Calculated properties

r²SCAN, with faces that a learned potential relaxed and DFT didn't run on cubic Li4SrCu3F12 (space group Im-3, no. 204) finished: 5 nm particle formation energy from slabs optimized with a machine learning potential rather than DFT = -2.693 eV atom⁻¹
r²SCAN run on half-Heusler ZrRuTe(111) slab (remark: may be polar) finished: surface energy σ = 1.6 J/m2
HSE run on rhombohedral LuMgScTiO6 (space group R-3, no. 148) finished: calculated band gap Eg = 4.8 eV
HSE run on tetragonal Sr3AlO4F (space group I4/mcm, no. 140) finished: calculated minimum direct energy gap = 6.30 eV
GGA-PBEsol run on orthorhombic V5W4S (space group Amm2, no. 38) finished: formation enthalpy = -0.3 eV atom⁻¹
r²SCAN run on tetragonal Ti5Cu4 (space group I4/mmm, no. 139) finished: shear modulus μ = 61 GPa, modulus of elasticity in tension = 159 GPa
HSE06+TS run on 2H-molybdenum(IV) telluride, scheme: MBD-FI, parts: layers finished: exfoliation energy per unit area (HSE06+TS-vdW) = 31.6 meV/Å^2
r²SCAN run on tetragonal La6Th2O8Te5 (space group I4/mmm, no. 139) finished: formation enthalpy = -3.2 eV atom⁻¹